First-principles data

compound & symmetry & method & remark & result \\
\hline
monoclinic ordered AlSI₀.₅Br₀.₅ & Cm & r2SCAN+rVV10 & - & convex hull distance ΔE_hull 35 meV per atom; cohesive energy (E_coh) 3.88 eV atom⁻¹; density ρ 3.19 g/cm³; ΔHf (incl. SOC) -1.111 eV atom⁻¹ \\
URhSb & F-43m & r²SCAN & - & average volume per atom 23.6 Å³ per atom \\
orthorhombic ordered Ba₀.₅Ca₀.₅Si₂ & Pbam & r²SCAN & - & Fermi-level density of states 0.45 per eV per atom \\
rhombohedral Al₇Cu₂Hf₃ & R3̄m & r²SCAN & - & hafnium 5d occupation number per atom 3.2; mean energy of the filled hafnium 5d states measured from the Fermi level -2.32 eV; copper 3d occupation number per atom 9.7; mean energy of the filled copper 3d states measured from the Fermi level -4.54 eV; aluminum 3p occupation number per atom 2.4; mean energy of the filled aluminum 3p states measured from the Fermi level -4.35 eV \\
orthorhombic Au₃CaLa & Cmcm & r²SCAN & - & single-crystal elastic constant C44 13.7 GPa; single-crystal elastic constant C55 27.6 GPa; single-crystal elastic constant C66 8.9 GPa \\
tetragonal Cu₂LaSc & P4/mmm & r²SCAN & - & modulus of elasticity in shear 28.0 GPa; Young's modulus 74.4 GPa; lateral contraction ratio ν 0.33; density ρ 6.41 g/cm³; inverse volume compressibility 70.9 GPa; universal anisotropy index A^U 0.43 \\
monoclinic Al₄Ga₂Sr₃ & C2/m & r²SCAN & - & interband ε2 averaged over 800–2500 nm 24 \\
tetragonal MnRu₃V₄ & P4/mmm & r²SCAN & - & CIE L* 80; colour parameter a* 1; CIE b* -1; chroma (C*ab) 2 \\
trigonal AsCl₂Rh & P3m1 & r2SCAN+rVV10 shifted to the HSE06 gap & - & refractive index in the long-wavelength limit 2.60; clamped-ion dielectric permittivity ε(∞) 6.75; n(589 nm) 2.84; birefringence Δn at long wavelengths 0.180; birefringence at a wavelength of 589 nm 0.316; threshold energy for direct absorption of 1 per micrometer 2.87 eV \\
orthorhombic Rh₅W & Cmmm & r²SCAN & metallic, and in good metals electrons carry most of the heat & ratio of bulk modulus to shear modulus 1.80; speed of sound (longitudinal) 6.05 km/s; vt 3.41 km/s; average elastic wave velocity vm 3.80 km/s; Debye temperature (ΘD) 469 K; amorphous limit of the lattice thermal conductivity 1.2 W m-1 K-1 \\
orthorhombic Cl₃I₂Np & Imm2 & r2SCAN+rVV10 & - & neptunium 6d occupation number per atom 2.4; neptunium 5f occupation number per atom 3.9; centre of gravity of the occupied Np 5f states with respect to the top of the valence band -1.34 eV; iodine 5p occupation number per atom 5.0; centre of gravity of the occupied I 5p states with respect to the top of the valence band -1.25 eV; chlorine 3p occupation number per atom 5.2 \\
cubic AgCa₆IrSr₂ & Fm3̄m & r²SCAN & metallic, and in good metals electrons carry most of the heat & ratio of bulk modulus to shear modulus 1.93; speed of sound (longitudinal) 3.60 km/s; vt 1.99 km/s; average elastic wave velocity vm 2.22 km/s; Debye temperature (ΘD) 195 K; amorphous limit of the lattice thermal conductivity 0.37 W m-1 K-1 \\
La3Mg5 & Cmmm & r²SCAN & - & partial DOS of La 5d states at EF per eV and La atom 1.47; partial DOS of La 4f states at EF per eV and La atom 0.12 \\
Ba2PdPtAu6 & C2/m & r²SCAN & - & interband contribution to ε2 at 3 eV 9.2; interband contribution to ε2 at 5 eV 4.5 \\
orthorhombic ClFORu & Imm2 & HSE & - & maximum absolute site-projected moment within Ru spheres 0.79 Bohr magnetons \\
tetragonal Ag₂Al₂Sr & I4/mmm & r²SCAN & - & Fermi-level density of states 0.48 per eV per atom \\